Computed values

Within PBEsol on r2SCAN geometries, the recoil ejection of Cl from the surface of aminated monoclinic HfO2(001), with 3.8 bridging NH2 and 3.8 bridging OH per nm², then modified (added HCl: 5.7 per nm²) (kick along the outward normal to the Cl atom, which has no covalent bonds to the surface and lies 0.08 Å below the highest atom, 1.06 nm² cell at 0 K) (remark: not checked against measurements; it's an ion on the surface but leaves neutral, so this includes moving an electron) is found to have a ΔE for removal of neutral Cl to infinity (all atoms frozen) of 5.31 eV.